Calculated properties

| Crystal | Symmetry | System | Functional | Result |
|---|---|---|---|---|
| ordered Hf₀.₃₇₅Ti₀.₆₂₅N | R-3m | - | r²SCAN | E_f -1.89 eV/atom |
| (1 0 0)-oriented LaZn₂GaAl surface | Imm2 | 10.5 Å thick layer | r²SCAN | work function Φ 3.88 eV |